According to r2SCAN, the Co6Mn4CrVB6(1 0 0) surface (space group Pmm2) has a surface energy of 2.9 J/m2.
According to r2SCAN, the (10-1) surface of Gd2Si2O7 (space group P21/c) has a surface energy of 0.7 J/m2.
At the r²SCAN+U level, the (113) surface of Pr2NiO4 (space group P42/ncm) shows a surface energy of 1.2 J/m2.
According to r2SCAN, the Al4RhFe3(1 1 0) surface (space group P4/mmm) has a surface energy of 2.0 J/m2.
According to r2SCAN, the Fe9Hf2Th(0001) surface (space group R-3m) has a surface energy of 2.1 J/m2.
According to r2SCAN, the ZnPbCs2O4(1 0 1) surface (space group I-4) (remark: may be polar) has a surface energy of 0.5 J/m2.
According to r2SCAN, the cyanogen chloride(1 1 0) surface (space group Pmmn) (another cut) has a surface energy of 0.1 J/m2.
According to r2SCAN, the Fe4Mn3CrTi3Zr(2 0 1) surface (space group Cm) has a surface energy of 2.4 J/m2.
According to r2SCAN, the Rh4La2LiAs3(1 1 3) surface (space group P-4m2) has a surface energy of 1.1 J/m2.
At the r2SCAN level, the Nb3TiS6(0001) surface (space group P6_322) shows a surface energy of 1.0 J/m2.
According to r2SCAN, the RbLiN2O6(1 1 1) surface (space group Pc) has a surface energy of 0.2 J/m2.
At the r2SCAN level, the (310) surface of KPb4B3N6 (space group Im-3m) (remark: perhaps lowered by a distortion) shows a surface energy of 0.2 J/m2.
According to r²SCAN+U, the LiMg2Fe3O10B2(1 1 0) surface (space group Pbam) (remark: may be polar) has a surface energy of 1.8 J/m2.
According to PBEsol, the (331) surface of FrK2As (space group Fm-3m) (remark: perhaps lowered by a distortion) has a surface energy of 0.2 J/m2.
At the r2SCAN level, the (5 5 1) face of arsenolite (tetraarsenic hexoxide) shows a surface energy of 0.1 J/m2.
At the r2SCAN level, the strontium peroxide(0 0 1) surface (space group P1) (remark: may be polar) shows a surface energy of 0.5 J/m2.
At the r²SCAN+rVV10 level, the TlKBr4(0 0 1) surface (space group Pnna) shows a surface energy of 0.1 J/m2.
At the r2SCAN level, the Sn2Al3Nb15(0 0 1) surface (space group P2/m) shows a surface energy of 2.1 J/m2.
According to r2SCAN, the Ni2TcB2(0 1 2) surface (space group Pmmn) (no spin) has a surface energy of 2.7 J/m2.
According to r²SCAN+rVV10, the TcKAs(0 0 1) surface (space group P4/nmm) has a surface energy of 0.1 J/m2.
At the r2SCAN level, the Si2O3F2(11-20) surface (space group P6mm) (remark: perhaps lowered by a distortion) shows a surface energy of 1.2 J/m2.
According to r2SCAN, the Al2BeSiN4(0 1 0) surface (space group Pc) has a surface energy of 1.9 J/m2.
At the PBEsol level, the (10-12) surface of TiVGa (space group P63/mmc) shows a surface energy of 2.3 J/m2.
According to r2SCAN, the (105) surface of MgZn3O4 (space group I4/mmm) has a surface energy of 1.2 J/m2.
According to r2SCAN, the Co5SiB2(1 1 4) surface (space group I4/mcm) has a surface energy of 2.4 J/m2.
According to r2SCAN, the Be4LiP3(10-14) surface (space group R-3m) has a surface energy of 0.6 J/m2.
At the r2SCAN level, the TcRe2O7(1 1 4) surface (space group I-4m2) shows a surface energy of 1.0 J/m2.
At the r²SCAN+U level, the FeCuHoSrO5(1 0 0) surface (space group P4mm) shows a surface energy of 1.3 J/m2.
At the r²SCAN+U level, the (111) surface of NiSO4 (space group Cmcm) shows a surface energy of 0.7 J/m2.
At the r2SCAN level, the MnTi5Sb3(10-10) surface (space group P6_3/mcm) shows a surface energy of 1.1 J/m2.
According to r2SCAN, the Be23Si5N22(1 0 -1) surface (space group Pm) (remark: may be polar) has a surface energy of 2.1 J/m2.
At the r²SCAN+rVV10 level, the (221) surface of Si(CN2)2 (space group Pn-3m) (remark: may be polar) shows a surface energy of 1.3 J/m2.